We ran v2-sregTM on NiAs-type nickel polonide and found that its N(E) within ~0.2 eV of EF is 0.578 states/eV per atom and its Fermi-surface average of vF is 5.516 10⁵ m/s. We ran r²SCAN on Si substituting for As in Y8ZnAs3Te4 (R-3m) (1 in 6) and found that its substitution energy is 1.83 eV. We ran DD-PBE0 on a P atom occupying an O lattice site (P_O) (2-fold site) in α-vanadia (10% P substitution) and found that its total spin magnetic moment of the cell is 1 μB and its max. atomic spin moment ms is 0.434 μB. We ran HSE on a Bi atom occupying a Se lattice site (BiSe) in CdRb2Se2O6 (No. 166) (on 1 of 6 sublattice sites) and found that its lattice constant a is 5.872 angstrom, its cell parameter along the c axis is 19.89 angstrom, its average of the 3 shortest interatomic distances from the doping site is 1.993 angstrom and its volume change per atom is 3.078 %. When a Ta atom occupying a Nb lattice site (TaNb) in NbAlSrO5 (No. 15) (on 1 of 4 sublattice sites) is calculated with HSE (remark: doubtful: it includes the strain energy of another functional's geometry), the substitution energy is -0.67 eV. We ran HSE on InAl3P2Sb2 (C2) (remark: doubtful: it includes the strain energy of another functional's geometry) and found that its formation enthalpy is -0.41 eV atom⁻¹. When the (110) surface plane of Sc4Te4Se (No. 12) (slab thickness = 7.5 Å) is calculated with r2SCAN+SOC (remark: doubtful: it includes the strain energy of another functional's geometry), the γ_surf is 0.95 J m⁻². We ran GGA-PBEsol on Cu2NiTi (No. 11) and found that its ΘD (elastic) is 365.0 K. When ordered Mg0.75Zn0.25O (No. 160) is calculated with HSEsol, the calculated widest DOS gap near the Fermi level EF is 4.237 eV and the calculated energy of the lowest unoccupied state relative to the highest occupied state is 4.237 eV. When the (001) surface plane of strontium nitride fluoride (No. 227) (slab thickness = 10.6 Å) is calculated with r²SCAN, the ionization potential (IP) is 2.50 eV. When the (110) surface plane of GaCoMo (No. 107) (slab thickness = 13.7 Å) is calculated with vdW-DF2 (remark: doubtful), the workfunction is 4.75 eV. We ran TM on PbPoMnO6 (No. 149) and found that its calculated energy of the lowest unoccupied state relative to the highest occupied state is 0.147 eV.